First-principles data

crystal, symmetry, case, method, remark, energy of substitution [eV]
Zn7S4Se2Te, #160, "Bi_Zn (site 5 of 7), 1 out of 21", PBEsol, -, 2.70
ordered Sn0.5Si0.5C, #156, "Bi_Sn (site 1 of 3), 1 out of 9", LDA, doubtful: it includes the strain energy of another functional's geometry, 2.83
alumina (Al2O3), #148, "Cd_Al (site 2 of 3), 1 out of 16", PBEsol, doubtful: it includes the strain energy of another functional's geometry, 7.94
Ga4Al3As7, Cm, "Si substituting for Al (site 2 of 3), 1 in 6", PBE, doubtful, 1.65